Task: estimate the r²SCAN+rVV10 result for monoclinic GaSnBrCl4 in C2/m, no. 12.
Answer: gap slope with pressure -23.1 meV/GPa, calculated gap slope with log volume 0.27 eV, calculated least direct gap slope with log volume 0.11 eV and hydrostatic bulk modulus 11.8 GPa

Q: What does r²SCAN+rVV10 give for tetragonal SrIn2Se4 in I422, no. 97?
A: The gap slope with pressure is 28.9 meV/GPa, the calculated gap slope with log volume is -0.93 eV, the calculated least direct gap slope with log volume is -0.80 eV and the hydrostatic bulk modulus is 32.3 GPa.